Within r2SCAN, O3Sr2Tl2 (space group R-3m, no. 166) is found to have a static k value of 18.7.
Within r2SCAN, F6KMg2Na (space group Amm2, no. 38) is found to have a static k value of 18.4.
ClMoNbO5 (space group Pm, no. 6) was studied in r²SCAN+rVV10, where its static k value equals 13.0.
Within r2SCAN, BaF6Ra2 (space group P-3m1, no. 164) is found to have a static k value of 7.8.
Within HSE06, SrPb2F6 (space group Immm) is found to have a static k value of 25.1.
AgBr4Na3 (space group Pm-3m, no. 221) was studied in r2SCAN, where its static k value equals 8.4.
As2CaZn2 (space group P-3m1, no. 164) was studied in HSE06, where its static k value equals 18.3.
HfO4Zr (space group P-4m2, no. 115) was studied in PBEsol, where its static k value equals 62.6. When Hf0.5Zr0.5O2 (alloy, mixed orthorhombic/tetragonal) is measured, the static permittivity is 36 (298 K, 10 nm ALD film, oxygen-rich (10 s ozone dose), 1 kHz, zero bias, small-signal capacitance).
Within r²SCAN+rVV10, Cl4Nb (space group C2/m, no. 12) is found to have a static k value of 7.2.
Within r2SCAN, BaCaO6Ti2 (space group R3, no. 146) is found to have a static k value of 59.3.
BiTe2Tl (space group R-3m, no. 166) was studied in r²SCAN+rVV10, where its static k value equals 97.5.
F4Li2Zn (space group C2/m, no. 12) was studied in r²SCAN+rVV10, where its static k value equals 6.6.